Calculated properties

With r2SCAN, we obtain for the Mössbauer signal from 197Au nuclei in La$_2$YAu in Imm2 an Au quadrupole splitting of -1.54 mm/s, an electric field gradient V$_{zz}$ at Au of -14.3 ×10²¹ V/m² and an asymmetry parameter η of the Au EFG tensor of 0.29.
With r2SCAN, we obtain for Sr5Rh2Sb in I4/mcm an electric field gradient V$_{zz}$ at Rh of -2.64 ×10²¹ V/m², an asymmetry parameter η of the Rh EFG tensor of 0.18, an electric field gradient V$_{zz}$ at Sb of 2.39 ×10²¹ V/m², an asymmetry parameter η of the Sb EFG tensor of 0.00, a magnitude of C$_Q$(Sb) of 31.3 MHz and a highest-frequency Sb NQR line of 9.40 MHz.
With r2SCAN, we obtain for Na$_2$HgS$_2$ in Pbca an electric field gradient V$_{zz}$ at Hg of -74.4 ×10²¹ V/m², an asymmetry parameter η of the Hg EFG tensor of 0.01, a magnitude of C$_Q$(Hg) of 696 MHz and a highest-frequency Hg NQR line of 348 MHz.
With r2SCAN, we obtain for lutetium metaphosphate in Cc an rms vibrational amplitude of Lu in the a direction at 298 K of 0.078 Å, a root-mean-square displacement of lutetium atoms along b at 298 K of 0.085 Å, an rms displacement of Lu along c at 298 K of 0.082 Å, an rms vibrational amplitude of P in the a direction at 298 K of 0.085 Å, a root-mean-square displacement of phosphorus atoms along b at 298 K of 0.086 Å and an rms displacement of P along c at 298 K of 0.086 Å.